r2SCAN+SOC gives Zr substituting for Hf in HfMoCN [P3m1] (1 in 9) a density of states within about 0.4 eV of the Fermi level of 0.370 states/eV per atom. r2SCAN predicts that the (001) face of orthorhombic lanthanum manganese silicide (LaMnSi2) [Cmcm] (t_film = 8.1 Å) (remark: doubtful) has a work function of 3.62 eV. r2SCAN+rVV10 gives trigonal K3NaSe2O8 a formation energy of -1.59 eV/atom. HSE06 predicts that Ni substituting for Zn (NiZn) (site 2 of 2) in monoclinic cadmium zinc oxide (CdZn2O3) [P21] (substituted fraction x = 1/8) has a calculated widest gap near the Fermi level of 1.200 eV, a calculated gap between filled and empty levels of 1.200 eV, a net spin moment of the cell of 2 μB and a largest spin moment on one atom of 1.662 μB. r2SCAN+SOC gives Cd substituting for Cu (CdCu) (next to 8 Al and 3 Co) in trigonal CoNiCu2Al6 intermetallic [P3m1] (substituted fraction x = 1/6) a density of states within about 0.4 eV of the Fermi level of 0.203 states/eV per atom. SevenNet-l3i5+D3(BJ) (machine-learned potential) gives the (0001) surface of beta-Ge3N4 [P63/m] (7.7 Å film) a surface energy of 2.28 J/m2. r2SCAN predicts that C substituting for N (CN) in willemite-II Si3N4 (substituted fraction x = 1/16) (remark: doubtful: it includes the strain energy of another functional's geometry) has a substitution energy of 3.19 eV. r2SCAN predicts that the (001) face of beta-MnB (t_film = 8.1 Å) has a density of states within about 0.2 eV of the Fermi level of 0.498 states/eV per atom, a spin polarisation near the Fermi level of -1.14 % and a largest spin moment on one atom of 3.147 μB. HSE06@PBE gives a two-dimensional (2D) nanosheet of 2H-WTe2 (number of layers: 1) an ionization potential of 4.84 eV. r2SCAN gives the (010) face of monoclinic magnesium zinc oxide (MgZnO2) [C2/m] (t_film = 4.5 Å) a mean distance to the nearest neighbour of 2.028 Å, a distance between the film's outermost nuclei of 2.929 Å and a shortest distance between two atoms of 1.981 Å. PBEsol predicts that a neutral N monovacancy (VN) in trigonal hafnium molybdenum nitride (HfMoN2) [P3m1] (vs. pure elements, 36 atoms/cell) has a formation energy of 0.81 eV. PBEsol gives orthorhombic cadmium mercury zinc telluride (CdHg2Zn2Te5) [Imm2] a lattice constant a of 4.470 Å, a lattice constant b of 4.473 Å and a lattice constant c of 31.70 Å.